crystal & symmetry & system & theory & result \\
\hline
Br1 H1 Si6 & R3m, No. 160 & - & optB86b-vdW & density 2.47 g/cm³; energy above competing phases 32 meV/atom \\
VCrNiAl7 intermetallic & I4/mmm, No. 139 & - & DFT (r2SCAN) & density 4.14 g/cm³; energy above competing phases 41 meV/atom; cohesive energy 4.12 eV/atom; states at Fermi level 0.27 per eV per atom \\
C1 Cs2 N2 & C2/m, No. 12 & - & DFT (PBE) & density 4.02 g/cm³; energy above competing phases 21 meV/atom; cohesive energy 4.39 eV/atom \\
Zr3Cd & I4/mmm & - & DFT (PBEsol) & density 7.54 g/cm³; states at Fermi level 0.58 per eV per atom \\
LiSrAs & P63/mmc & no spin & DFT (r2SCAN) & density 3.95 g/cm³; cohesive energy 3.29 eV/atom \\
double perovskite LiBa2OsO6 & - & - & DFT (PBE) & density 6.94 g/cm³; energy above competing phases -88 meV/atom; cohesive energy 5.32 eV/atom; states at Fermi level 0.53 per eV per atom \\
Na2TeO3 & P21 & - & DFT (r2SCAN) & density 4.17 g/cm³; cohesive energy 3.77 eV/atom \\
cesium silver sulfide CsAg3S2 & C2/m, No. 12 & - & DFT (PBE) & density 5.73 g/cm³; energy above competing phases 81 meV/atom; cohesive energy 2.80 eV/atom \\
strontium titanium fluoride SrTiF5 & P21/c, No. 14 & - & DFT (r2SCAN) & density 3.39 g/cm³; energy above competing phases 28 meV/atom; cohesive energy 5.44 eV/atom \\
cesium thallium chloride CsTl3Cl4 & P4/mmm, No. 123 & - & r²SCAN+rVV10 & density 6.38 g/cm³; energy above competing phases 11 meV/atom; cohesive energy 3.12 eV/atom \\
actinium manganese iron oxide Ac2MnFeO6 & P-1, No. 2 & - & r²SCAN+U & density 8.80 g/cm³; energy above competing phases 43 meV/atom \\
Br1 Ga1 S1 & P63, No. 173 & - & DFT (PBE) & density 2.72 g/cm³; energy above competing phases -36 meV/atom; cohesive energy 3.13 eV/atom \\